| compound | space group | system | functional | remark | result |
|---|---|---|---|---|---|
| NiCdF6 | R-3 | -1% uniaxial strain along [0001] | rMS-RPBEl | - | calculated smallest direct gap 2.132 eV |
| CuAl3P2Se2 | P-4m2 | - | r2SCAN | - | elastic Debye temperature 398.1 K |
| CIn4Cl6O | R3m | under 1 GPa | r2SCAN+D3(BJ) | doubtful | hole mass (harmonic mean over directions) 1.127 m_e |
| PbSbAsO6 | P312 | in the BaSbAsO6 lattice | SCAN | - | electron effective mass 0.34 electron masses |
| Rb2CdGeSe4 | I-4 | - | HSE06 | - | calculated band gap 2.51 eV |
| C14H16Cl2N2O6 | P-1 | ε_biax = +2.4% in the (100) plane, all other strains zero | rVV10 | doubtful: the result may have an error that comes from the set-up or the analysis | hole mass (harmonic mean over directions) 4.248 m_e |
| NaBeAs | P63/mmc | +2% biaxial strain parallel to (10-10) | LDA | - | energy relative to the unstrained cell 5.014 meV/atom; mean in-plane stress, positive in tension 2.186 GPa |
| C6H8N8O8 | C2/m | - | r2SCAN+D3(BJ) | - | electron effective mass 1.51 electron masses |
| PTeF3 | Pmn21 | under 8 GPa | DD-RSH-CAM | - | calculated band gap 4.01 eV |
| Pt2NiAl4 | R-3m | - | LAK | - | density of states within about 0.2 eV of the Fermi level 0.404 states/eV per atom |
| Sn3SSe5 | Cm | - | r2SCAN+rVV10 | - | volume 25.9 Å³ per atom |
| ErAgTe2 | P-421m | at 4 GPa | mBEEF | - | density of states within about 0.2 eV of the Fermi level 1.201 states/eV per atom; spin polarisation near the Fermi level -93.62 %; largest spin moment on one atom 2.640 μB |